Formula & Symmetry & Case & Functional & Result & experimental value \\
\hline
MgZrIrAl & F$\bar{4}$3m, cubic & - & r²SCAN & B$_{0}$ 151 GPa & - \\
Au$_{6}$As$_{2}$O$_{6}$SeS & R3, rhombohedral & - & rMS-RPBEl & theoretical energy gap 0.85 eV & - \\
ZrO2 & P42/nmc & +1.5% shear strain between [100] and [001] & HSE06+BSE & n at 589 nm including e–h interaction 2.340 & ZrO2 (tetragonal, P42/nmc): refractive index = 2.05 (film, visible region, approximate) \\
Nb$_{2}$AlSiGe & Imm2, orthorhombic & - & PET-OMat-S (machine-learned potential) & B$_{0}$ 147 GPa & - \\